| Crystal | Space group | Theory | Result |
|---|---|---|---|
| Sc2TiN3 | I4/mmm | r2SCAN | ρ_calc 4.67 g/cm3; E_hull (compound itself excluded from the hull) 23 meV per atom; E_coh 6.59 eV/atom; total density of states (TDOS) at EF 0.23 per eV per atom |
| MoYB4 | Pbam, #55 | r²SCAN+rVV10 | modulus of rigidity (G) 202 GPa; Young's modulus E 466 GPa |